Computed values

| compound | space group | theory | result |
|---|---|---|---|
| AgMn4Se8 | F-43m, cubic | r2SCAN | number of electrons in occupied 4d states per Ag atom 9.7; DOS-weighted average of E − E_F over occupied Ag 4d states -4.30 eV; number of electrons in occupied 3d states per Mn atom 5.3; DOS-weighted average of E − E_F over occupied Mn 3d states -3.68 eV; number of electrons in occupied 4p states per Se atom 4.6; DOS-weighted average of E − E_F over occupied Se 4p states -3.23 eV |
| Y5TeSe5 | C2/m | r2SCAN+rVV10 | formation energy from the elements -2.02 eV/atom |
| BaAg2Nb2O7 | Imm2 | r2SCAN | computed E_gap 1.80 eV |
| Hf2Zr4Sn3C3 | C2/c, monoclinic | r2SCAN | DOS-weighted average of E − E_F over occupied Sn 5p states -3.15 eV; number of electrons in occupied 2p states per C atom 3.3; DOS-weighted average of E − E_F over occupied C 2p states -3.64 eV |
| monoclinic Cu2SiS3 | - | r2SCAN | pressure derivative of the band gap 64.8 meV/GPa; computed slope of E_g versus the natural logarithm of volume -5.74 eV; computed slope of the minimum direct gap vs. ln(V/V_0) -5.74 eV; modulus of hydrostatic compression 88.6 GPa |
| MgAgInSn | Cm, monoclinic | r2SCAN | CIELAB lightness L* 86; CIELAB a* -2; color parameter b* -1; CIELAB chroma C* 2 |
| TlSnS3 | P-1, triclinic | r2SCAN+rVV10 | energy above hull (E_hull) 30 meV atom⁻¹; crystal binding energy relative to isolated atoms 3.45 eV/atom; mass density 5.36 g/cm³; formation energy E_f calculated with spin–orbit coupling (SOC) -0.402 eV/atom |
| Cu2WO5 | C2/m, monoclinic | r2SCAN shifted to the HSE06 gap | direct optical absorption onset E_onset at 1 μm⁻¹ 3.39 eV; computed absorption threshold measured from the band-gap energy 0.08 eV; direct optical absorption onset E_onset at 10 μm⁻¹ 3.51 eV; optical absorption coefficient for vertical transitions at a wavelength of 589 nm 0.00 per μm; limiting efficiency of a 0.5-micrometre-thick solar cell based on the direct absorption spectrum 1.7 % |
| Rb4LiCe3Te8 | R-3m, rhombohedral | r2SCAN+rVV10 | computed SOC-corrected band gap 0.00 eV |
| ScRhSn4 | I4/mcm | r2SCAN | Im ε_inter at ħω = 3 eV 17; Im ε_inter at ħω = 5 eV 8.2 |
| BaWN3 | P1, triclinic | r2SCAN | number of electrons in occupied 5p states per Ba atom 5.9; Ba 5p-band center vs. VBM (occupied states) -12.08 eV; number of electrons in occupied 5d states per W atom 3.6; W 5d-band center vs. VBM (occupied states) -4.13 eV; number of electrons in occupied 2p states per N atom 4.0; N 2p-band center vs. VBM (occupied states) -3.26 eV |
| Sr2Pd4ZnGe3 | P-4m2 | r2SCAN | cell volume per atom 19.7 Å³ per atom |
| AgMn2SnCl8 | P2/m, monoclinic | r2SCAN+U | cell volume per atom 24.3 Å³ per atom |
| C8H12N2O3 | P-1, triclinic | r2SCAN+rVV10 | compression modulus 14 GPa |
| SrMg3Al | P2_1/m, monoclinic | r2SCAN | σ_abs/V for a small spherical nanoparticle in water at λ = 400–700 nm 14 μm²/μm³; σ_abs/V for a small spherical nanoparticle in water at λ = 700–1350 nm 4.9 μm²/μm³ |
| SrAg3Mn4O12 | Im-3 | r2SCAN+U | mass density 6.43 g/cm³ |